Calculated properties

Calculations on a complex of an interstitial Li atom and a substitutional Zn atom in Si-I (spin-1/2 center with charge 0 and roughly C1 symmetry) with HSE06 (remark: probably depends on the cell's size) yield a total net spin on lithium atoms of 0.01 electrons, a total net spin on silicon atoms of 0.90 electrons and a total net spin on zinc atoms of 0.09 electrons.